a-InGaZnO$_4$ at a low density of 4.75 g/cm³, O atom (bonded to 2 In and 2 Zn; 3.27 Å from the defect) at interstitial H (charge -1; as H on metal; nearest metals In at 1.9 Å, In at 1.9 Å, Ga at 3.2 Å, Ga at 3.2 Å and Zn at 3.3 Å) by r2SCAN meta-GGA (remark: not checked against measurements; a learned potential made the glass; usually not the lowest form at this charge; includes a lasting rearrangement of the glass; without the cell's charged background, about 0.2 eV higher per unit of positive charge; with the core hole its sign may differ) => initial-state O 1s binding-energy shift (relative to its element's mean in the defect-free film) -0.61 eV, initial-state O 1s binding-energy shift (relative to the same atom without the defect) -0.35 eV